First-principles data

compound, symmetry, theory, ΔEf [eV atom⁻¹]
Hf4Al3, P6/mmm, PET-OMat-S (machine-learned potential), -0.36